Computed values

Within MN15, BaAs2F8 (C2/m) is found to have a calculated band gap of 7.73 eV.
Au5Mo (P2/m) was studied in PBEsol, where its density of states within about 0.4 eV of the Fermi level equals 0.805 states/eV per atom, its shear modulus (Hill average) equals 37.92 GPa, its Young's modulus (Hill average) equals 106.0 GPa, its largest spin moment on one atom equals 1.291 μB, its Poisson's ratio (Hill average) equals 0.398 and its longitudinal speed of sound in a polycrystal equals 3.549 km/s.
Within MACE-MPA-0 (machine-learned potential), ordered NbW0.5Mo2.5 (Imm2) is found to have a volume of 16.3 Å³/atom.
MgY (Pm-3m) (cell parameters taken from MgLa) was studied in PBEsol, where its density of states within about 0.2 eV of the Fermi level equals 1.345 states/eV per atom, its mean Fermi velocity equals 2.906 10⁵ m/s, its shear modulus (Hill average) equals 18.68 GPa, its Young's modulus (Hill average) equals 46.01 GPa, its elastic constant C11 equals 38.99 GPa and its elastic constant C12 equals 23.29 GPa. In the lab, unstrained MgY (Pm-3m) shows a shear modulus of 26.8 GPa (Voigt average from measured stiffnesses), a C11 of 53.3 GPa and a C12 of 36.4 GPa.